Simulation summary

Compound  Case  Theory  Remark  Result
one molecule of NH3 on a freestanding graphene monolayer missing two fused six-membered rings (10 atoms), with one hydrogen atom on each of the 8 pore-edge atoms  -  rev-vdW-DF2 on r²SCAN+rVV10 geometries  r2SCAN+rVV10 missed its lab check on the few such cases measured  physical adsorption energy (negative = energetically favorable) -0.310 eV
AlMe3 adsorbed on GaN(0001), with OH on three in four of the top Ga atoms and H2O on the rest  undissociated, 0.95 molecules/nm²  HSE06-D3//r²SCAN+rVV10  not checked against measurements; the slab has an unscreened polarization field; the surface is metastable, as it has a lower form; at best metastable, as a reacted form is lower in r2SCAN+rVV10  E_ads (vs. ½ Al2Me6) -0.84 eV
BH3 adsorbed on Ru(0001), with a full layer of H in fcc hollows  coverage 0.99 per nm², intact  r²SCAN+rVV10  not checked against measurements; a bond of the surface opens  E(adsorbate/surface) − E(surface) − ½E(B2H6) -0.58 eV
AlMe3 adsorbed on β-Si3N4(0001) with 6.0 Si-H and 6.0 NH per nm²  undissociated, 0.67 molecules/nm²  r²SCAN+rVV10  not checked against measurements  E_ads (vs. ½ Al2Me6) -0.43 eV
one HF molecule on free-standing monolayer 1H-MoS2 with one Mo vacancy  -  HSE06-D3(BJ) on r²SCAN+rVV10 geometries  r2SCAN+rVV10 missed its lab check on the few such cases measured  physical adsorption energy (negative = energetically favorable) -0.289 eV
O* on Al/Co-terminated CoAl(110)  O at its most stable site, 1.5 atoms/nm²  BEEF-vdW on rescaled rev-vdW-DF2 geometries  the same calculation in rev-vdW-DF2 missed its lab check on pure metals  O adsorption energy E_ads referenced to gas-phase H2O minus H2 (negative values are exothermic) -0.74 eV
H* on Ni/Si-terminated NiSi(111)  axes b < a < c, 1.3 H atoms/nm², most stable site  RPBE on rescaled rev-vdW-DF2 geometries  the same calculation in rev-vdW-DF2 missed its lab check on pure metals  H binding energy on the surface relative to half a gas-phase H2 molecule (negative if exothermic) -0.54 eV
adsorbed BH3 on a fluorinated α-Al2O3 (0001) surface carrying 15.3 bridging F atoms per nm²  undissociated, 0.73 molecules/nm²  ωB97M-V//r²SCAN+rVV10  not checked against measurements  E(adsorbate/surface) − E(surface) − ½E(B2H6) 0.76 eV